First-principles data

Task: estimate the r²SCAN result for an O atom (bonded to 3 In and 1 Zn; 3.85 Å from the defect) at interstitial H (charge -1; as a hydroxyl; nearest metals In at 2.2 Å, In at 2.5 Å, Zn at 2.5 Å, In at 2.9 Å and Zn at 3.2 Å) in In-Zn-O in the amorphous phase (In:Zn at. ratio 2:1) (remark: such values missed their lab check; a learned potential made the glass; it may ionize in a larger cell; metals trap two of the electrons, and in HSE06 such forms are almost never as stable as charge +1).
Answer: ¹⁷O QCC (C_Q) 1.89 MHz and electric field gradient asymmetry parameter 0.49